DFT results

With SevenNet-0 (machine-learned potential), we obtain for CuNi5 (P-6m2, #187) an elastic stiffness coefficient c44 of 55.71 GPa, a Poisson's ratio (Hill) of 0.339, a v_L (polycrystal) of 5.584 km/s, a transverse elastic wave velocity in the polycrystal of 2.758 km/s and a Debye temperature from elastic constants of 415.4 K.
With HSE06, we obtain for Ti3Sr2O8 (C2/m, #12) a calculated bandgap energy of 4.5 eV.